DFT-HSE06 run on ordered Hf0.5Zr0.5O2 (#7), substitutional Sr impurity at the Hf site complexed with a substitutional Ti impurity at the Hf site, polar orthorhombic phase, Hf and Zr in alternate (001) planes, charge -1, spin 1/2, about C1 symmetry, nucleus: Zr with 7 O at 2.02 to 2.40 Å, 2.1 Å from the atom with the most spin (remark: this charge is never the stable one; the isotropic part is numerically unsure by about 3 MHz; the isotropic part lacks core polarization) finished: ⁹¹Zr isotropic hyperfine coupling constant = 15.0 MHz
PBEsol on HSE06 geometries run on monoclinic ZrO2, substitutional Al impurity at the Zr site complexed with a substitutional Hf impurity at the Zr site, charge 0, spin 1/2, about C1 symmetry, nucleus: Zr with 7 O at 2.05 to 2.32 Å, 2.32 Å from the atom with the most spin (remark: a lower, rearranged state exists; the isotropic part is numerically unsure by about 3 MHz; the isotropic part lacks core polarization) finished: ⁹¹Zr isotropic hyperfine coupling constant = 7.26 MHz
PBEsol on HSE06 geometries run on monoclinic HfO2 (P21/c), Y on Hf's site next to Zr on Hf's site, charge +1, spin 1, about C1 symmetry, nucleus: Zr with 7 O at 2.00 to 2.27 Å, part of the defect, 3.65 Å from the atom with the most spin (remark: the isotropic part is numerically unsure by about 3 MHz; the isotropic part lacks core polarization) finished: ⁹¹Zr isotropic hyperfine coupling constant = 0.52 MHz
DD-PBE0 on HSE06 geometries run on ZrSiO4 (#141), substitutional N impurity at the O site complexed with a vacancy on the O sublattice, charge +2, spin 1/2, about Cs symmetry, nucleus: Zr with 6 O at 2.01 to 2.22 Å and 1 N at 2.28 Å, 2.28 Å from the atom with the most spin (remark: the isotropic part is numerically unsure by about 3 MHz; the isotropic part lacks core polarization) finished: ⁹¹Zr isotropic hyperfine coupling constant = 10.5 MHz
PBEsol on HSE06 geometries run on w-AlN, substitutional Zr impurity at the Al site complexed with a substitutional Zr impurity at the Al site, charge -1, spin 1/2, about Cs symmetry, nucleus: Zr with 5 N at 2.10 to 2.79 Å, part of the defect, 2.79 Å from the atom with the most spin (remark: hardly checked against measurements for such a metal; much of the isotropic part may be the PAW potential's error; the isotropic part is numerically unsure by about 3 MHz; the orbital term is left out, and may be large; the isotropic part lacks core polarization) finished: ⁹¹Zr isotropic hyperfine coupling constant = -1.26 MHz